Computed values

Formula, Symmetry, Case, Functional, Remark, Result, experiment
PbSnS2, P21/m, -, M06-HF, -, computed bandgap energy 5.60 eV, PbSnS2 (Pnma): optical gap 1.05 eV
trigonal VZr4S6Se4, "P3m1, trigonal", -, r2SCAN+rVV10, doubtful: it includes the strain energy of another functional's geometry, formation energy from the elements -1.56 eV per atom, -
orthorhombic ordered Mg0.75Zn0.25Se0.75Te0.25, "Pmm2, orthorhombic", in the Cd3ZnSe3Te lattice, WC, -, computed direct band gap 1.394 eV, -
PbSn2Se3, Immm, +1.5% biaxial strain in the (001) plane, PET-OMat-S (machine-learned potential), -, volume 29.0 Å^3/atom, -
tetragonal Ba7Sb3N2, "I4/mmm, tetragonal", at p = 4.5 GPa, PET-OMat-S (machine-learned potential), -, volume 32.8 Å^3/atom, -
tetragonal Zr6WPd, "I4/mmm, tetragonal", in the Nb6WPd lattice, DFT (r2SCAN), -, mean distance to the closest neighbouring atom 2.784 angstrom; average distance from the Zr site to its 14 nearest neighbors 3.025 angstrom, -
filled skutterudite CaFe4Sb12, -, spin polarization neglected, SCAN, doubtful: it includes the strain energy of another functional's geometry, energy relative to the ferromagnetically initialized state 116.1 meV per Fe atom, -
monoclinic Mn2CoS2O4, "Cm, monoclinic", -, HISS, -, computed bandgap energy 0.00 eV, -
Ta2Ru3CrN6, C2/m, -, DFT (r2SCAN), -, average distance from the Ru site to its 6 nearest neighbors 2.193 angstrom, -
orthorhombic Al3B4P5As2, "Imm2, orthorhombic", "+1.5% (010) biaxial strain, out-of-plane dimension fixed", DFT-PBEsol, -, computed bandgap energy 0.00 eV, -
tetragonal EuCuSF, "P4/nmm, tetragonal", uniaxial strain ε = +2% along [001], hybrid DFT (HSE06), -, largest local magnetic moment (spin contribution) 6.708 μ_B, -
tetragonal SrIn2S4, "I422, tetragonal", -, DFT (LDA), -, me* 0.25 m₀, -
tetragonal VNi6Si, "P4/mmm, tetragonal", uniaxial strain ε = -1.6% along [100], MACE-MPA-0 (machine-learned potential), -, volume 11.0 Å^3/atom, -
HfZr4N4, I4/m, -, DFT (LDA), -, DOS near EF (about ±0.2 eV) 0.441 states/eV per atom, -
monoclinic SnF4, "C2/c, monoclinic", -, HSE06+D3, -, lowest q = 0 optical phonon frequency ν_opt (minus sign if imaginary) 122.2 cm⁻¹, -
tetragonal Ag2InSbSe4, "I-4m2, tetragonal", +1% (001) biaxial strain, hybrid DFT (HSE06), -, computed bandgap energy 0.00 eV, -
monoclinic Rb2N2F, "C2/m, monoclinic", -, DFT (LDA), doubtful: it includes the strain energy of another functional's geometry, formation energy from the elements -1.31 eV per atom, -
orthorhombic CaGa2Se2Te2, "Cccm, orthorhombic", +2.4% (001) biaxial strain, DFT-PBEsol, -, me* 0.33 m₀, -
orthorhombic ordered Ba0.25Sr0.75Se0.25Te0.75, "Amm2, orthorhombic", -2% (010) biaxial strain, DFT (r2SCAN), doubtful, me* 0.37 m₀, -
Lu2SeO5, Aem2, -, r2SCAN+rVV10, doubtful: it includes the strain energy of another functional's geometry, formation energy from the elements -2.78 eV per atom, -
orthorhombic CSe2, "Cmce, orthorhombic", at p = 1 GPa, rVV10, -, volume 25.7 Å^3/atom, -
Pb3Zn3S2Se4, Cm, -, vdW-DF3-opt2, doubtful: it includes the strain energy of another functional's geometry, formation energy from the elements -0.52 eV per atom, -
monoclinic Ru3Co4Ni, "Pm, monoclinic", -, DFT (r2SCAN), -, computed bandgap energy 0.00 eV, -
orthorhombic Na2SiSe3, "Cmc2_1, orthorhombic", -0.5% (001) biaxial strain, DFT (r2SCAN), doubtful, me* 0.75 m₀, -
hexagonal SrMgSi4, "P6/mmm, hexagonal", -, DFT (LDA), -, DOS near EF (about ±0.2 eV) 0.463 states/eV per atom, -
cubic BaPbSc4O8, "F-43m, cubic", -, evGW0@r2SCAN, -, computed bandgap energy 4.32 eV, -
FeIrCuZn, F-43m, -, DFT (LDA), "doubtful: the average over energy may be far from the value at the Fermi level itself, and can even change the other way", DOS near EF (about ±0.2 eV) 0.780 states/eV per atom, -
tetragonal Nb4W5, "I4/mmm, tetragonal", uniaxial strain ε = +1.2% along [110], vdW-DF2, -, DOS near EF (about ±0.2 eV) 0.576 states/eV per atom, -
NbCoCu4, F-43m, -, DFT (r2SCAN), -, DOS near EF (about ±0.2 eV) 0.365 states/eV per atom, -
FeSe2, C2/m, -, hybrid DFT (HSE06), -, computed direct band gap 1.884 eV, -
Ni12AlAs3, P4/mmm, -, DFT-PBEsol, -, bulk modulus B0 210 GPa, -
CoCl2, P-3m1, -, LDA+U, -, largest local magnetic moment (spin contribution) 2.681 μ_B, "CoCl2 (rhombohedral, R-3m): ordered moment 3.1 μB (for Co, neutron diffraction)"